Simulation summary

At the GGA-PBE level, hexagonal hafnium niobium nitride (HfNbN2) (P-6m2) (ε_biax = +1% in the (0001) plane) shows an out-of-plane strain normal to (0001) of -0.516 %.
According to GGA-PBEsol, hexagonal manganese silicide (Mn5Si3) (P63/mcm) (ε_biax = -3% in the (0001) plane) has an out-of-plane strain normal to (0001) of 2.445 %.
According to GGA-PBE, trigonal barium titanium vanadium sulfide (Ba2TiVS6) (P-3m1) (ε_biax = +1% in the (0001) plane) has an out-of-plane strain normal to (0001) of -0.335 %.
At the GGA-PBEsol level, wurtzite cadmium selenide (ε_biax = +1.6% in the (0001) plane) shows an out-of-plane strain normal to (0001) of -1.450 %.
At the GGA-PBE level, delafossite copper indium oxide (R-3m) (ε_biax = +0.75% in the (0001) plane) shows an out-of-plane strain normal to (0001) of -0.458 %.
According to GGA-PBEsol, hexagonal ZrCo6SiGe5 (P6mm) (ε_biax = -1.5% in the (0001) plane) has an out-of-plane strain normal to (0001) of 0.794 %.
According to GGA-PBEsol, trigonal yttrium lutetium oxide (YLuO3) (P-3m1) (ε_biax = +1% in the (0001) plane) has an out-of-plane strain normal to (0001) of -1.121 %.
At the rev-vdW-DF2 level, trigonal Sn2Si4C5Ge (P3m1) (ε_biax = -3% in the (0001) plane) shows an out-of-plane strain normal to (0001) of 0.417 %.
At the GGA-PBEsol level, rhombohedral HfTi4CN4 (R3m) (ε_biax = -0.75% in the (0001) plane) shows an out-of-plane strain normal to (0001) of 0.539 %.
According to r²SCAN, Ga2AlPSb2 (P3m1) (+0.75% biaxial strain in the (0001) plane) has an out-of-plane strain normal to (0001) of -0.344 %.
According to GGA-PBEsol, hexagonal tungsten molybdenum nitride (WMo2N3) (P63/mmc) (ε_biax = -0.8% in the (0001) plane) has an out-of-plane strain normal to (0001) of 0.477 %.
At the GGA-PBEsol level, hexagonal Nd-Ni-Pd-Al compound NdNiPdAl3 (P63/mmc) (ε_biax = -1% in the (0001) plane) shows an out-of-plane strain normal to (0001) of 0.635 %.
According to GGA-PBEsol, ZrTa8AlC6 (P-6m2) (+1.6% biaxial strain in the (0001) plane) has an out-of-plane strain normal to (0001) of -1.072 %.
At the GGA-PBEsol level, In2GaAlSb4 (P3m1) (-2.4% biaxial strain in the (0001) plane) shows an out-of-plane strain normal to (0001) of 1.292 %.
According to GGA-PBEsol, trigonal Al2Ti4CN (P-3m1) (ε_biax = -0.5% in the (0001) plane) has an out-of-plane strain normal to (0001) of 0.321 %.
At the PBE+D3(BJ) level, 1T-TaSe2 (P-3m1) (-4.5% biaxial strain in the (0001) plane) shows an out-of-plane strain normal to (0001) of 2.858 %.